compound	system	functional	remark	²³Na quadrupolar coupling constant C<sub>Q</sub> [MHz]	spin density integrated over the atom's Voronoi cell [electrons]
low quartz (SiO<sub>2</sub>)	Na<sub>i</sub>-N<sub>O</sub> pair, charge -1, spin 1/2, about C1 symmetry, nucleus: Na with 3 O at 2.25 to 2.27 Å and 1 N at 2.28 Å, part of the defect, 2.8 Å from the atom with the most spin	DD-PBE0 on HSE06 geometries	this charge is never the stable one	-4.68	0.128